| formula | space group | theory | magnetic moment per atom [μB/atom] |
|---|---|---|---|
| AgPtRb | Pc | r2SCAN meta-GGA | 0.0 |